VLiTe2 (P6_3/mmc, #194)
functional: r2SCAN meta-GGA
reciprocal of the direction-averaged inverse hole effective mass: 1.456 m_0
G_VRH: 34.02 GPa
Hill-averaged Young's modulus: 83.55 GPa
C11: 108.2 GPa
C12: 30.44 GPa

SrBaNH (P6_3mc, #186)
functional: r2SCAN meta-GGA
reciprocal of the direction-averaged inverse hole effective mass: 1.361 m_0
median energy of optical transitions: 4.494 eV

C4Br2F6Te (C2/c, #15), on the lattice of C4Cl2F6Te
functional: r²SCAN+D3(BJ)
reciprocal of the direction-averaged inverse hole effective mass: 1.987 m_0

monoclinic ScOF (P2_1/c, #14)
functional: DFT-LDA
remark: doubtful
reciprocal of the direction-averaged inverse hole effective mass: 1.666 m_0